DFT results

Q: What does r2SCAN with a full core hole give for an O atom (neighbours Zn at 1.96 Å (which has 5 O), In at 2.05 Å (5 O), In at 2.07 Å (5 O)) in amorphous mixed oxide of indium, gallium and zinc in the atomic proportions 3:1:2 (defect-free, quenched sample 4, 1 eV broadening, energy scale calibrated to ZnO's measured peak) (remark: not checked against measurements; a learned potential made the glass)?
A: The O K-edge absorption cross section at the 1st of 3 peaks is 0.63 Mb, the oxygen K-edge photoabsorption cross section at peak 2 of 3 is 0.85 Mb and the O K-edge XANES intensity at the top of peak 3 of 3 (as a cross section) is 0.63 Mb.

Q: What does r2SCAN with half a core hole give for an O atom (neighbours Ga at 1.86 Å (which has 4 O), Zn at 1.98 Å (5 O), Ga at 2.09 Å (6 O), In at 2.39 Å (3 O); 3.49 Å from the defect) at an O vacancy (charge 0; the missing O was bonded to 1 In, 1 Ga and 2 Zn; nearest metals In at 1.5 Å, Ga at 1.8 Å, Zn at 2.2 Å, Zn at 2.7 Å and Ga at 3.5 Å) in non-crystalline InGaZnO4 formed by cooling at 3 kelvin per picosecond (1 eV broadening, energy scale calibrated to ZnO's measured peak) (remark: not checked against measurements; a learned potential made the glass; includes a lasting rearrangement of the glass)?
A: The O K-edge absorption cross section at the 1st of 2 peaks is 1.28 Mb and the oxygen K-edge photoabsorption cross section at peak 2 of 2 is 0.93 Mb.

Q: What does r2SCAN with half a core hole give for an O atom (neighbours In at 2.17 Å (which has 6 O), In at 2.18 Å (5 O), In at 2.33 Å (7 O), In at 2.59 Å (6 O)) in amorphous mixed oxide of indium, gallium and zinc in the atomic proportions 10:1:1 (defect-free, quenched sample 2, 1 eV broadening, energy scale calibrated to ZnO's measured peak) (remark: not checked against measurements; a learned potential made the glass)?
A: The O K-edge absorption cross section at the 1st of 3 peaks is 1.31 Mb, the oxygen K-edge photoabsorption cross section at peak 2 of 3 is 0.92 Mb and the O K-edge XANES intensity at the top of peak 3 of 3 (as a cross section) is 0.64 Mb.

Q: What does LAK with a full core hole on r2SCAN geometries give for an O atom (neighbours Ga at 1.86 Å (which has 4 O), Zn at 2.07 Å (4 O), Zn at 2.09 Å (4 O), In at 2.19 Å (5 O); 2.15 Å from the defect) at an O vacancy (charge 0; the missing O was bonded to 1 In, 1 Ga and 1 Zn; nearest metals In at 1.9 Å, Zn at 2.0 Å, Ga at 2.0 Å, Zn at 3.2 Å and Zn at 3.3 Å) in amorphous In-Ga-Zn oxide (In:Ga:Zn = 1:1:4) (1 eV broadening, energy scale calibrated to ZnO's measured peak) (remark: not checked against measurements; a learned potential made the glass; it may ionize in a larger cell)?
A: The O K-edge absorption cross section at the 1st of 3 peaks is 1.05 Mb, the oxygen K-edge photoabsorption cross section at peak 2 of 3 is 0.60 Mb and the O K-edge XANES intensity at the top of peak 3 of 3 (as a cross section) is 0.62 Mb.

Task: estimate the r2SCAN with a full core hole result for an O atom (neighbours Ga at 1.85 Å (which has 5 O), In at 2.07 Å (6 O), In at 2.17 Å (6 O)) in amorphous mixed oxide of indium, gallium and zinc in the atomic proportions 4:1:1 (defect-free, quenched sample 4, 1 eV broadening, energy scale calibrated to ZnO's measured peak) (remark: not checked against measurements; a learned potential made the glass).
Answer: O K-edge absorption cross section at the 1st of 2 peaks 1.20 Mb and oxygen K-edge photoabsorption cross section at peak 2 of 2 0.75 Mb

Q: What does LAK with a full core hole on r2SCAN geometries give for an O atom (neighbours Zn at 2.02 Å (which has 4 O), Zn at 2.03 Å (4 O), Zn at 2.08 Å (4 O), In at 2.17 Å (6 O)) in amorphous oxide of In and Zn in the atomic ratio 1:3 (defect-free, quenched sample 4, 1 eV broadening, energy scale calibrated to ZnO's measured peak) (remark: not checked against measurements; a learned potential made the glass)?
A: The O K-edge absorption cross section at the 1st of 3 peaks is 1.40 Mb, the oxygen K-edge photoabsorption cross section at peak 2 of 3 is 0.61 Mb and the O K-edge XANES intensity at the top of peak 3 of 3 (as a cross section) is 0.42 Mb.

Task: estimate the LAK with a full core hole on r2SCAN geometries result for an O atom (neighbours Ga at 1.89 Å (which has 4 O), Zn at 1.97 Å (5 O), Zn at 2.06 Å (4 O), In at 2.63 Å (6 O); 2.02 Å from the defect) at an O vacancy (charge +2; the missing O was bonded to 2 In and 2 Zn; nearest metals Zn at 2.0 Å, In at 2.4 Å, In at 2.4 Å, Zn at 3.0 Å and Ga at 3.4 Å) in amorphous mixed oxide of indium, gallium and zinc in the atomic proportions 1:1:2 (1 eV broadening, energy scale calibrated to ZnO's measured peak) (remark: not checked against measurements; a learned potential made the glass; includes a lasting rearrangement of the glass).
Answer: O K-edge absorption cross section at the 1st of 3 peaks 0.83 Mb, oxygen K-edge photoabsorption cross section at peak 2 of 3 0.91 Mb and O K-edge XANES intensity at the top of peak 3 of 3 (as a cross section) 0.39 Mb

Task: estimate the r2SCAN with a full core hole result for an O atom (neighbours Ga at 1.95 Å (which has 5 O), Zn at 1.96 Å (4 O), Zn at 2.00 Å (4 O), In at 2.20 Å (5 O)) in amorphous mixed oxide of indium, gallium and zinc in the atomic proportions 1:3:2 (defect-free, quenched sample 3, 1 eV broadening, energy scale calibrated to ZnO's measured peak) (remark: not checked against measurements; a learned potential made the glass).
Answer: O K-edge absorption cross section at the 1st of 3 peaks 1.18 Mb, oxygen K-edge photoabsorption cross section at peak 2 of 3 0.89 Mb and O K-edge XANES intensity at the top of peak 3 of 3 (as a cross section) 0.78 Mb